DFT results

rhombohedral Ti4Ru (space group R-3m), (11-20)-oriented surface, t_film = 4.4 Å by HSE06 hybrid DFT (remark: doubtful: it includes the strain energy of another functional's geometry) => specific surface energy 2.27 J m-2
Mg4Al3GaS10 (space group Cm) by TM (remark: doubtful: it includes the strain energy of another functional's geometry) => ΔEf -1.26 eV/atom
orthorhombic Ag2TlAsS4 (space group I222), (010)-oriented surface, t_film = 10.1 Å by rSCAN => ionization potential (IP) 5.46 eV
L12 CrPt3 (space group Pm-3m), In substituting for Cr, 1 in 8 by PET-OMat-S (machine-learned potential) => substitution energy E_sub -0.26 eV
Mg2Sc2MnS6, (110)-oriented film, film thickness ~10 Å, plane indexed on the ordered lattice, Se replacing the outermost S atoms by DFT (PBEsol) => EA 4.30 eV
tetragonal Cs2TeCl4I2 (space group I4/mmm), neutral Te-site vacancy, supercell of 36 atoms by HSE06 hybrid DFT => mean outward NN displacement Δr around the defect 0.243 angstrom, greatest distance moved by any host atom 1.375 angstrom
monoclinic Sn4SeSTe2 (space group Pm) by revPBE0 => calculated Eg 1.52 eV
orthorhombic Nb5Ru6Pd (space group Immm) by vdW-DF2 (remark: doubtful: it includes the strain energy of another functional's geometry) => ΔEf -0.19 eV/atom
Hf2Nb4CN5 (space group P3m1), neutral Hf vacancy (next to 3 C and 3 N), 48-atom cell by r²SCAN+SOC => DOS near EF (about ±0.4 eV) 0.289 states/eV per atom
tetragonal Rb2TiCl4Br2 (space group I4/mmm), (100)-oriented surface, t_film = 14.3 Å by DFT-LDA (remark: doubtful: it includes the strain energy of another functional's geometry) => specific surface energy 0.16 J m-2
trigonal Sc3Ir2Ga3 (space group P31m), Lu incorporated on the Sc sublattice, site fraction 1/9 by HSE06 hybrid DFT => DOS near EF (about ±0.4 eV) 0.481 states/eV per atom
trigonal YGaGe (space group P3m1), (11-20)-oriented surface, t_film = 10.3 Å by r2SCAN meta-GGA (remark: doubtful: the cells may differ in a second way, such as a distortion that only some of them made, so their differences needn't come from the stated change) => specific surface energy 0.95 J m-2
rhombohedral Lu2CCl2 (space group R-3m), freestanding sheet, 1 monolayer by TM => ionization potential (IP) 5.69 eV
LuSbI6 (space group C2), sheet, 1 layer by rVV10 => ionization potential (IP) 6.34 eV
Hf3VIr12 (space group P4/mmm) by mBEEF => DOS near EF (about ±0.4 eV) 0.634 states/eV per atom
Zr2V2C3N (space group C2/m) by HSE06 hybrid DFT => DOS near EF (about ±0.4 eV) 0.257 states/eV per atom